Relaxed structures from a DFT study of N on O's site near the interface of amorphous HfO2 on amorphous In3GaZn2O8

They can include metastable forms and reference structures, such as a clean host or a free molecule. Learned potentials proposed many of the starting structures, and made any amorphous part.

A periodic cell (Ga10Hf40In30NO159Zn20, charge -1), relaxed in r2SCAN:
260
Lattice="11 0 0 0 11 0 0 0 26.6804" pbc="T T T"
O 4.337 5.739 0.322
In 1.716 9.25 0.263
O 5.056 0.012 0.513
Ga 0.833 4.08 0.743
O 3.465 8.258 0.719
O 10.501 5.391 0.915
In 9.618 1.833 0.951
Zn 5.055 1.877 1.085
O 0.391 7.784 1.127
O 6.995 5.29 1.422
Zn 6.891 7.378 1.419
O 7.407 9.656 1.474
O 8.838 7.334 1.581
In 9.599 9.382 1.793
O 0.57 2.611 1.911
O 0.685 10.213 1.897
In 1.866 0.954 1.992
O 1.931 5.046 1.986
In 4.856 9.5 1.95
In 3.647 6.5 2.105
Zn 7.209 0.417 2.277
In 8.87 5.259 2.342
O 3.557 2.16 2.418
Ga 0.717 6.449 2.405
O 9.22 0.403 2.478
O 6.416 2.268 2.513
Zn 5.921 4.112 2.462
O 9.126 3.193 2.759
O 5.374 7.601 2.757
O 3.116 10.404 2.922
Zn 3.015 3.796 3.309
O 2.103 7.338 3.282
O 4.588 5.013 3.461
O 5.774 10.702 3.533
O 10.491 5.915 3.669
In 1.518 9.246 3.697
Zn 4.234 0.85 3.826
O 10.241 9.078 3.882
Zn 7.739 2.427 3.984
In 10.973 3.381 3.99
O 0.674 1.269 4.244
O 7.862 5.612 4.234
In 9.925 0.118 4.516
In 5.746 6.57 4.675
In 9.217 7.366 4.682
O 1.838 3.935 4.8
O 7.259 8.09 4.874
O 7.99 0.688 4.958
In 6.622 9.945 5.323
O 3.48 1.341 5.472
O 9.752 3.626 5.636
O 7.015 3.086 5.684
O 3.809 6.892 5.665
O 1.83 9.274 5.743
Ga 8.051 4.641 5.855
In 1.519 1.188 6.216
In 2.575 5.254 6.249
O 4.717 9.701 6.314
O 6.287 5.497 6.377
O 10.657 0.033 6.501
Ga 3.334 8.451 6.516
O 9.877 7.949 6.553
Ga 4.224 0.401 6.896
Zn 5.472 3.584 6.901
In 7.591 1.436 6.997
Zn 0.318 9.16 6.976
O 7.428 10.354 7.207
O 5.523 1.567 7.414
O 8.805 5.335 7.411
O 3.8 4.236 7.526
O 0.97 5.525 7.484
In 10.516 3.972 7.689
O 2.685 0.294 7.868
O 0.831 2.277 7.897
Ga 9.119 7.063 7.941
O 9.045 2.318 8.117
Zn 6.373 6.015 8.208
O 2.808 8.079 8.245
In 10.287 0.56 8.535
O 7.505 7.547 8.738
O 6.332 4.05 8.838
O 0.467 9.742 8.851
Zn 1.437 6.707 8.997
In 6.973 9.658 9.086
Zn 2.099 1.954 9.343
O 10.372 7.013 9.294
Zn 5.369 1.304 9.433
In 2.608 9.786 9.499
In 4.29 4.461 9.588
O 4.909 10.377 9.561
O 7.239 1.169 9.693
O 9.015 10.002 9.712
O 9.982 4.244 9.802
O 5.252 6.413 9.838
O 3.955 2.447 9.891
In 7.963 3.298 9.91
O 2.621 5.645 10.256
Ga 10.475 8.779 10.256
O 10.446 1.169 10.471
O 2.31 0.456 10.71
O 1.302 8.007 10.695
Ga 9.761 5.904 10.803
In 6.985 7.059 11.028
O 1.637 2.991 11.141
In 3.739 7.189 11.121
O 6.551 9.069 11.119
In 8.519 0.525 11.227
O 7.964 5.246 11.187
O 9.12 7.659 11.353
In 10.602 3.019 11.557
O 3.489 9.154 11.581
Ga 5.089 10.13 11.552
Zn 0.756 0.335 11.783
In 3.497 1.936 11.941
N 8.547 2.565 12.059
O 4.033 4.086 12.105
O 10.78 9.672 12.058
O 5.373 0.899 12.199
In 1.995 4.786 12.151
O 10.858 5.288 12.185
O 5.372 6.779 12.555
In 1.331 8.335 12.783
Zn 8.001 4.202 12.935
O 7.948 10.598 12.983
O 10.929 1.457 13.108
In 9.133 8.811 13.139
O 2.607 6.615 13.187
Ga 4.93 5.133 13.288
O 2.605 1.016 13.593
O 5.153 9.859 13.656
O 6.348 4.16 13.855
O 10.715 7.516 13.897
Zn 9.186 1.704 13.955
O 1.171 3.936 13.967
Zn 5.855 8.081 13.986
Hf 6.329 0.447 14.143
O 7.698 7.727 14.075
Zn 3.35 10.388 14.335
Hf 10.957 5.581 14.392
O 9.073 4.804 14.464
O 2.213 8.79 14.693
Hf 1.069 1.896 14.756
O 4.274 5.326 15.032
O 5.196 1.955 15.121
O 8.061 0.77 15.203
Hf 3.135 7.025 15.365
O 0.612 0.057 15.54
O 10.259 2.581 15.478
Zn 8.269 6.687 15.526
O 4.903 7.997 15.688
Hf 5.772 3.935 15.804
O 1.483 5.955 15.843
O 2.44 2.345 16.232
O 5.991 10.771 16.157
O 10.009 6 16.322
O 3.228 10.66 16.317
O 6.928 5.483 16.424
O 7.434 2.906 16.467
Hf 9.203 3.967 16.469
Hf 1.405 9.754 16.697
Hf 4.345 1.212 16.843
O 7.652 7.96 17.042
Hf 7.808 0.957 17.191
Hf 5.833 8.968 17.201
O 2.563 7.822 17.333
O 4.568 3.469 17.372
O 10.843 8.325 17.388
O 0.15 4.1 17.573
O 9.467 10.706 17.609
Hf 0.654 6.437 17.662
Hf 2.062 3.327 17.896
O 9.27 2.103 18.203
O 5.965 1.307 18.276
O 8.628 4.689 18.281
Hf 9.052 8.834 18.308
Hf 7.066 6.063 18.371
O 5.332 7.412 18.449
O 4.52 9.92 18.547
O 7.241 10.038 18.533
O 1.323 10.671 18.509
O 3.378 1.872 18.677
O 2.188 5.199 18.728
O 0.916 2.145 19.113
Hf 10.489 0.581 19.191
Hf 3.605 8.161 19.343
Hf 5.242 3.006 19.43
Hf 10.073 3.681 19.422
O 5.991 4.824 19.364
O 10.691 5.872 19.513
O 8.366 7.221 19.497
O 1.483 7.732 19.752
O 10.022 9.521 19.974
Hf 5.943 10.735 20.031
Hf 2.512 0.674 20.087
O 6.832 2.43 20.498
Hf 1.533 5.786 20.635
O 4.533 1.057 20.728
O 9.833 1.94 20.682
O 3.635 6.606 20.657
O 2.738 9.708 20.738
O 8.757 4.49 20.771
O 5.13 9.082 20.939
O 0.644 0.197 21.002
O 0.507 3.987 21.039
O 4.286 3.698 21.13
Hf 9.302 6.353 21.135
Hf 0.707 9.092 21.18
O 7.363 10.697 21.401
O 2.305 1.928 21.72
O 0.098 6.986 21.89
Hf 7.488 3.478 21.981
Hf 0.319 2.143 22.065
O 8.029 7.617 22.094
Hf 4.402 5.501 22.201
O 6.416 5.204 22.378
O 2.267 5.645 22.533
Hf 4.151 2.155 22.641
Hf 3.92 9.142 22.575
Hf 8.207 9.53 22.663
O 1.965 8.569 22.818
O 10.222 9.408 22.791
O 4.188 0.041 23.116
O 8.86 5.385 23.102
O 6.19 2.361 23.255
O 8.899 2.609 23.267
O 4.807 7.367 23.277
O 4.039 4.061 23.616
O 0.609 0.669 23.726
O 0.436 3.246 23.809
Hf 7.258 6.591 23.8
Hf 1.348 6.875 23.814
O 7.269 8.653 24.268
O 8.615 10.92 24.257
Hf 9.731 4.201 24.53
O 3.215 1.847 24.561
Hf 7.526 1.704 24.672
Hf 10.509 10.25 24.687
O 6.131 0.19 24.922
O 10.93 5.91 24.905
O 3.748 9.202 24.857
O 5.756 5.787 24.998
O 2.798 6.307 25.048
O 0.581 8.505 25.239
Hf 4.122 0.123 25.257
Hf 1.174 1.895 25.266
O 8.051 3.508 25.486
O 8.39 6.279 25.506
Hf 3.862 4.31 25.587
Hf 4.482 7.379 25.581
Hf 7.278 9.891 26.075
O 10.837 0.571 26.199
O 10.601 3.126 26.197
O 9.286 9.15 26.22
O 2.169 3.513 26.281
Zn 6.763 4.682 26.297
O 5.293 3.143 26.351
Hf 10.024 7.109 26.352
O 2.378 0.31 26.505
O 7.925 0.964 26.64
O 6.033 8.291 26.561

A periodic cell (Ga10Hf40In30NO159Zn20, net moment 1 μB), relaxed in r2SCAN:
260
Lattice="11 0 0 0 11 0 0 0 26.6804" pbc="T T T"
O 4.353 5.749 0.324
In 1.72 9.253 0.254
O 5.059 0.019 0.514
Ga 0.842 4.084 0.736
O 3.47 8.27 0.723
In 9.627 1.835 0.938
O 10.508 5.395 0.906
Zn 5.051 1.88 1.083
O 0.401 7.79 1.127
O 7.004 5.305 1.42
Zn 6.902 7.39 1.41
O 7.407 9.66 1.476
O 8.849 7.345 1.595
In 9.607 9.392 1.78
O 0.592 2.613 1.914
O 0.695 10.219 1.895
In 1.887 0.953 1.973
O 1.942 5.063 1.964
In 4.857 9.517 1.953
In 3.646 6.519 2.094
Zn 7.207 0.424 2.265
In 8.881 5.259 2.329
O 3.57 2.155 2.44
Zn 5.907 4.127 2.432
Ga 0.724 6.454 2.401
O 9.228 0.408 2.464
O 6.428 2.285 2.481
O 9.147 3.195 2.744
O 5.377 7.618 2.747
O 3.119 10.411 2.942
Zn 3.019 3.811 3.277
O 2.104 7.338 3.302
O 4.589 5.033 3.453
O 5.766 10.719 3.541
O 10.499 5.918 3.657
In 1.519 9.249 3.69
Zn 4.217 0.852 3.868
Zn 7.739 2.457 3.935
O 10.251 9.088 3.883
In 10.994 3.371 3.973
O 7.878 5.626 4.227
O 0.688 1.264 4.269
In 9.929 0.13 4.489
In 5.743 6.598 4.637
In 9.212 7.376 4.631
O 1.84 3.979 4.76
O 7.984 0.697 4.904
O 7.264 8.109 4.866
In 6.611 9.95 5.319
O 3.505 1.307 5.547
O 6.995 3.117 5.634
O 9.758 3.659 5.606
O 3.81 6.948 5.67
Ga 8.049 4.656 5.844
O 1.811 9.353 5.759
In 1.535 1.033 6.228
In 2.567 5.304 6.186
O 6.294 5.545 6.334
O 4.742 9.706 6.383
O 10.603 -0.001 6.5
O 9.872 7.847 6.541
Ga 3.317 8.5 6.525
In 7.598 1.45 6.877
Zn 5.442 3.61 6.853
Ga 4.272 0.409 6.995
Zn 0.248 9.131 6.957
O 7.441 10.382 7.211
O 5.573 1.605 7.452
O 3.77 4.272 7.475
O 8.772 5.208 7.5
O 0.971 5.526 7.459
In 10.594 3.929 7.606
O 2.708 0.243 7.926
O 0.83 2.205 7.882
Ga 9.116 6.966 7.928
O 9.045 2.308 8.018
Zn 6.208 6.119 8.131
O 2.765 8.088 8.242
In 10.245 0.57 8.536
O 6.233 4.156 8.731
O 7.508 7.494 8.716
O 0.381 9.736 8.845
Zn 1.424 6.704 8.982
In 6.965 9.558 9.05
Zn 2.106 1.92 9.328
O 10.366 7.002 9.289
Zn 5.482 1.404 9.482
In 4.221 4.468 9.546
In 2.515 9.75 9.535
In 8.009 3.555 9.556
O 5.074 10.482 9.557
O 8.93 10.073 9.738
O 10.031 4.229 9.786
O 5.213 6.43 9.826
O 3.946 2.446 9.867
O 7.283 1.649 9.98
O 2.585 5.66 10.262
Ga 10.417 8.793 10.26
O 10.392 1.212 10.48
O 2.266 0.446 10.713
O 1.262 8.048 10.707
Ga 9.792 5.908 10.803
In 6.964 6.983 11.026
O 1.631 2.984 11.14
O 6.54 8.989 11.106
O 7.994 5.158 11.165
In 3.728 7.178 11.156
In 8.49 0.585 11.27
O 9.093 7.633 11.334
O 3.522 9.169 11.486
Ga 5.132 10.127 11.526
In 10.598 3.04 11.552
Zn 0.715 0.352 11.791
In 3.501 1.919 11.92
O 4.022 4.072 12.096
O 10.722 9.69 12.057
O 5.368 0.886 12.214
In 1.998 4.771 12.165
O 10.843 5.256 12.188
N 8.661 2.455 12.456
O 5.371 6.741 12.548
In 1.289 8.345 12.795
Zn 8.064 4.221 12.983
O 7.894 10.566 12.967
O 10.899 1.497 13.117
In 9.083 8.797 13.128
O 2.591 6.624 13.169
Ga 4.94 5.093 13.282
O 2.572 1.003 13.567
O 5.139 9.837 13.645
O 6.374 4.129 13.816
O 10.684 7.508 13.884
O 1.171 3.938 13.978
O 7.684 7.658 14.047
Zn 5.85 8.06 13.977
Hf 6.323 0.408 14.173
Zn 9.251 1.569 14.182
Zn 3.346 10.388 14.336
Hf 10.972 5.592 14.427
O 9.099 4.815 14.502
O 2.21 8.784 14.678
Hf 1.111 1.912 14.779
O 4.293 5.312 15.02
O 5.198 1.941 15.107
O 8.073 0.583 15.281
Hf 3.144 7.022 15.366
O 0.605 0.06 15.512
O 10.308 2.566 15.547
Zn 8.28 6.686 15.544
O 4.91 7.984 15.682
Hf 5.801 3.909 15.789
O 1.496 5.951 15.854
O 2.455 2.375 16.236
O 5.923 10.757 16.162
O 10.027 6.005 16.348
O 3.199 10.683 16.307
O 7.472 2.852 16.405
O 6.955 5.448 16.428
Hf 9.211 3.964 16.498
Hf 1.393 9.766 16.698
Hf 4.36 1.205 16.851
O 7.658 7.953 17.036
Hf 7.823 0.93 17.247
Hf 5.835 8.954 17.203
O 2.564 7.829 17.318
O 4.635 3.441 17.365
O 10.849 8.327 17.39
O 0.15 4.098 17.598
O 9.492 10.695 17.639
Hf 0.674 6.449 17.686
Hf 2.049 3.326 17.918
O 9.264 2.092 18.229
O 5.976 1.292 18.291
O 8.621 4.668 18.296
Hf 9.061 8.82 18.316
Hf 7.063 6.053 18.378
O 5.332 7.401 18.443
O 4.521 9.915 18.539
O 7.249 10.035 18.517
O 1.325 10.673 18.508
O 3.383 1.877 18.678
O 2.205 5.193 18.734
O 0.917 2.137 19.128
Hf 10.496 0.571 19.219
Hf 5.253 3.002 19.439
Hf 10.077 3.674 19.446
O 5.989 4.828 19.382
Hf 3.611 8.158 19.353
O 10.697 5.871 19.519
O 8.364 7.209 19.495
O 1.49 7.722 19.737
O 10.027 9.501 19.986
Hf 5.941 10.723 20.032
Hf 2.522 0.671 20.09
O 6.844 2.436 20.501
Hf 1.542 5.781 20.647
O 4.543 1.051 20.726
O 9.842 1.936 20.703
O 3.637 6.605 20.665
O 2.742 9.701 20.734
O 8.767 4.492 20.783
O 5.129 9.069 20.929
O 0.654 0.186 21.01
O 0.52 3.984 21.043
O 4.292 3.694 21.136
Hf 9.308 6.356 21.142
Hf 0.716 9.082 21.186
O 7.373 10.69 21.385
O 2.316 1.922 21.72
O 0.111 6.984 21.891
Hf 7.492 3.482 21.989
Hf 0.334 2.138 22.077
O 8.035 7.621 22.092
Hf 4.413 5.497 22.206
O 6.425 5.208 22.382
O 2.276 5.641 22.542
Hf 4.161 2.153 22.646
Hf 3.925 9.137 22.578
Hf 8.217 9.534 22.659
O 1.974 8.566 22.819
O 10.232 9.406 22.793
O 4.202 0.035 23.113
O 8.87 5.393 23.109
O 6.198 2.361 23.258
O 8.904 2.616 23.275
O 4.815 7.369 23.28
O 4.048 4.058 23.621
O 0.619 0.669 23.726
O 0.447 3.247 23.812
Hf 7.266 6.597 23.803
Hf 1.358 6.873 23.821
O 7.28 8.659 24.265
O 8.624 10.925 24.253
Hf 9.739 4.202 24.532
O 3.222 1.84 24.557
Hf 7.534 1.708 24.677
Hf 10.515 10.252 24.685
O 6.138 0.192 24.923
O 10.937 5.91 24.907
O 3.747 9.202 24.858
O 5.763 5.789 24.996
O 2.806 6.307 25.057
O 0.586 8.504 25.238
Hf 4.132 0.121 25.254
Hf 1.186 1.895 25.267
O 8.065 3.508 25.499
O 8.394 6.288 25.513
Hf 3.872 4.319 25.59
Hf 4.492 7.383 25.58
Hf 7.286 9.893 26.072
O 10.848 0.571 26.198
O 10.615 3.127 26.198
O 9.293 9.154 26.221
O 2.184 3.507 26.285
Zn 6.775 4.69 26.295
Hf 10.034 7.111 26.35
O 5.301 3.153 26.358
O 2.388 0.314 26.508
O 7.933 0.96 26.639
O 6.04 8.296 26.555

A periodic cell (Ga10Hf40In30NO159Zn20, charge +1), relaxed in r2SCAN:
260
Lattice="11 0 0 0 11 0 0 0 26.6804" pbc="T T T"
O 4.351 5.733 0.334
In 1.723 9.245 0.258
O 5.075 10.999 0.504
Ga 0.842 4.08 0.74
O 3.467 8.251 0.727
In 9.625 1.832 0.939
O 10.513 5.389 0.906
Zn 5.065 1.866 1.068
O 0.404 7.78 1.126
O 7.001 5.295 1.423
Zn 6.907 7.384 1.424
O 7.422 9.642 1.479
O 8.855 7.331 1.587
In 9.617 9.381 1.781
O 0.594 2.61 1.911
In 4.857 9.494 1.942
O 0.702 10.206 1.898
In 1.882 0.945 1.978
O 1.944 5.046 1.981
In 3.656 6.5 2.112
Zn 7.22 0.414 2.244
In 8.884 5.248 2.321
O 3.574 2.148 2.407
Zn 5.917 4.111 2.44
Ga 0.732 6.448 2.402
O 9.243 0.4 2.457
O 6.424 2.267 2.485
O 9.151 3.185 2.742
O 5.385 7.603 2.76
O 3.129 10.402 2.929
Zn 3.026 3.786 3.274
O 2.112 7.323 3.307
O 4.597 5.008 3.467
O 5.776 10.704 3.511
O 10.51 5.895 3.658
In 1.54 9.239 3.692
Zn 4.24 0.854 3.82
Zn 7.755 2.423 3.92
O 10.27 9.071 3.876
In 0.012 3.374 3.957
O 0.714 1.259 4.246
O 7.887 5.596 4.218
In 9.963 0.114 4.479
In 5.779 6.552 4.643
In 9.248 7.355 4.646
O 1.871 3.921 4.787
O 8.002 0.645 4.872
O 7.29 8.056 4.877
In 6.618 9.901 5.259
O 3.526 1.349 5.491
O 7.047 3.069 5.635
O 9.805 3.641 5.61
O 3.861 6.922 5.666
Ga 8.088 4.625 5.823
O 1.856 9.326 5.755
In 1.557 1.122 6.21
In 2.657 5.259 6.173
O 6.309 5.475 6.348
O 4.752 9.709 6.332
O 10.652 0.034 6.494
O 9.899 7.929 6.532
Ga 3.357 8.475 6.509
In 7.622 1.365 6.838
Zn 5.497 3.57 6.848
Ga 4.282 0.417 6.902
Zn 0.306 9.173 6.951
O 7.434 10.31 7.157
O 5.601 1.561 7.447
O 8.828 5.293 7.409
O 1.056 5.568 7.409
O 3.827 4.216 7.501
In 10.643 4.005 7.584
O 2.759 0.313 7.906
O 0.842 2.232 7.909
Ga 9.157 7.027 7.907
O 9.08 2.253 7.954
Zn 6.372 6.022 8.159
O 2.871 8.098 8.255
In 10.335 0.589 8.546
O 7.547 7.488 8.75
O 6.343 4.067 8.773
O 0.523 9.798 8.835
Zn 1.536 6.713 8.928
In 6.968 9.564 9.005
O 10.453 7.06 9.233
Zn 2.14 1.931 9.33
Zn 5.43 1.284 9.448
In 8.057 3.205 9.517
In 2.658 9.793 9.516
In 4.328 4.429 9.553
O 9.048 9.931 9.6
O 4.995 10.352 9.592
O 10.145 4.3 9.66
O 7.291 1.188 9.829
O 3.982 2.412 9.903
O 5.343 6.381 9.883
O 2.682 5.639 10.22
Ga 10.549 8.793 10.189
O 10.181 1.266 10.53
O 2.22 0.44 10.726
Ga 9.953 5.915 10.715
O 1.325 8.019 10.69
In 7.054 7.007 11.046
In 8.477 0.213 11.194
O 1.585 2.938 11.18
In 3.801 7.149 11.154
O 6.719 9.11 11.16
O 9.126 7.587 11.313
O 8.268 5.193 11.353
N 8.358 3.672 11.53
O 3.57 9.131 11.549
In 10.519 3.117 11.55
Ga 5.178 10.101 11.584
Zn 0.662 0.451 11.833
In 3.506 1.888 11.933
O 10.734 9.696 11.998
O 4.041 4.044 12.11
In 2.033 4.762 12.102
O 10.958 5.311 12.168
O 5.393 0.876 12.264
O 5.467 6.711 12.573
In 1.352 8.343 12.748
O 10.697 1.575 13.123
O 2.651 6.593 13.14
In 9.153 8.725 13.114
O 8.114 10.698 13.119
Zn 7.974 3.898 13.331
Ga 4.926 5.08 13.315
O 2.527 0.966 13.55
O 5.196 9.817 13.659
O 6.259 4.011 13.932
O 10.742 7.513 13.871
O 1.198 3.922 13.977
Zn 5.883 8.025 14.028
O 7.737 7.675 14.104
Hf 6.283 0.43 14.274
Zn 3.348 10.358 14.313
Hf 10.986 5.593 14.402
O 9.223 4.574 14.513
O 2.225 8.763 14.629
Zn 9.705 0.676 14.651
Hf 1.11 2.018 14.695
O 4.265 5.309 15.04
O 5.146 1.922 15.185
O 0.407 10.899 15.325
O 7.993 0.549 15.419
Hf 3.124 7.027 15.363
Zn 8.279 6.714 15.634
O 10.383 2.378 15.688
O 4.893 7.971 15.696
O 1.477 5.932 15.829
Hf 5.727 3.926 15.91
O 2.387 2.32 16.236
O 5.779 10.718 16.165
O 10.006 5.978 16.28
O 3.058 10.683 16.261
O 6.866 5.508 16.422
O 7.442 2.881 16.456
Hf 9.281 3.86 16.506
Hf 1.296 9.743 16.673
Hf 4.263 1.14 16.885
O 7.634 7.968 17.074
Hf 5.802 8.94 17.23
O 2.467 7.856 17.273
Hf 7.772 0.985 17.359
O 4.465 3.463 17.407
O 10.773 8.312 17.392
O 0.159 4.125 17.598
Hf 0.645 6.439 17.675
O 9.457 10.729 17.672
Hf 2.065 3.332 17.914
O 8.636 4.708 18.24
O 5.911 1.307 18.3
O 9.242 2.138 18.252
Hf 7.07 6.048 18.386
Hf 9.025 8.847 18.36
O 5.288 7.412 18.464
O 4.466 9.946 18.52
O 7.204 10.066 18.533
O 1.26 10.697 18.461
O 3.336 1.839 18.688
O 2.179 5.214 18.73
O 0.899 2.172 19.145
Hf 10.482 0.601 19.235
O 5.967 4.8 19.322
Hf 3.585 8.181 19.389
Hf 5.201 2.999 19.468
Hf 10.077 3.716 19.463
O 10.68 5.891 19.518
O 8.342 7.228 19.518
O 1.475 7.742 19.743
O 10.002 9.521 20.009
Hf 2.48 0.684 20.123
Hf 5.891 10.728 20.057
O 6.811 2.432 20.501
O 4.505 1.064 20.743
O 9.815 1.973 20.713
O 8.707 4.521 20.741
Hf 1.528 5.801 20.653
O 3.617 6.614 20.677
O 2.701 9.722 20.746
O 5.068 9.065 20.909
O 0.617 0.202 21.016
O 4.258 3.708 21.143
O 0.482 4.018 21.066
Hf 9.292 6.365 21.161
Hf 0.686 9.088 21.207
O 7.318 10.674 21.405
O 2.285 1.939 21.74
O 0.1 6.999 21.892
Hf 7.489 3.477 21.989
Hf 0.301 2.157 22.101
O 8.02 7.624 22.106
Hf 4.394 5.509 22.228
O 6.41 5.201 22.379
O 2.259 5.647 22.548
Hf 3.897 9.137 22.603
Hf 4.142 2.161 22.665
Hf 8.196 9.537 22.681
O 1.956 8.574 22.832
O 10.212 9.407 22.804
O 4.182 0.036 23.117
O 8.859 5.379 23.093
O 6.186 2.366 23.254
O 8.899 2.616 23.278
O 4.806 7.374 23.28
O 4.034 4.062 23.629
O 0.598 0.677 23.73
O 0.439 3.258 23.827
Hf 7.258 6.588 23.809
Hf 1.35 6.873 23.838
O 7.267 8.65 24.279
O 8.613 10.927 24.263
Hf 9.725 4.207 24.547
O 3.215 1.842 24.565
Hf 7.518 1.708 24.683
Hf 10.505 10.251 24.698
O 6.131 0.188 24.914
O 10.929 5.91 24.908
O 3.742 9.197 24.862
O 5.754 5.788 24.998
O 2.801 6.305 25.063
O 0.58 8.503 25.243
Hf 4.126 0.119 25.259
Hf 1.177 1.893 25.274
O 8.055 3.503 25.505
O 8.398 6.263 25.503
Hf 3.868 4.309 25.601
Hf 4.487 7.377 25.596
Hf 7.274 9.891 26.081
O 10.846 0.566 26.209
O 10.606 3.122 26.201
O 9.285 9.147 26.218
O 5.306 3.135 26.338
O 2.178 3.503 26.288
Zn 6.766 4.686 26.3
Hf 10.028 7.11 26.355
O 2.387 0.307 26.508
O 7.918 0.957 26.648
O 6.033 8.29 26.571
